formula; system; theory; remark; result
the reaction N2H4* → NH2NH* + H* on Ru(0001) precovered with 1.9 (EtCp) per nm²; 1.59 nm² cell; harmonic transition-state theory on r²SCAN+rVV10//rev-vdW-DF2; the same calculation in rev-vdW-DF2 missed its lab check on clean surfaces' barriers; "log10 of the forward rate coefficient in s⁻¹ at 200 °C 6.7; log10 of the forward rate coefficient in s⁻¹ at 300 °C 7.8; log10 of the forward rate coefficient in s⁻¹ at 400 °C 8.7; lg(k_rev/s⁻¹) at 300 °C, site-normalised, unit coverages -1.7"
the reaction N2H4* + Br* → NH2NH* + HBr* on Mo(110); -; harmonic transition-state theory on r²SCAN+rVV10//rev-vdW-DF2; "the same calculation in rev-vdW-DF2 missed its lab check on barriers; only an estimate, as no saddle converged"; "log10 of the forward rate coefficient in s⁻¹ per surface site at 200 °C, for unit coverages of the reactants -6.5; log10 of the forward rate coefficient in s⁻¹ per surface site at 300 °C, for unit coverages of the reactants -3.0; log10 of the forward rate coefficient in s⁻¹ per surface site at 400 °C, for unit coverages of the reactants -0.5; lg(k_rev/s⁻¹) at 300 °C, site-normalised, unit coverages 8.1"